First-principles data

## triclinic LaB2O4Cl (P-1), conduction electrons
r2SCAN + SOC results
remark: The electrons are so heavy that they may hop rather than move in bands, which the calculation assumes
S (300 K, doping 1e+18 cm⁻³): -874 uV/K
S (300 K, doping 1e+19 cm⁻³): -676 uV/K
S (300 K, doping 1e+20 cm⁻³): -478 uV/K
S (300 K, doping 1e+21 cm⁻³): -278 uV/K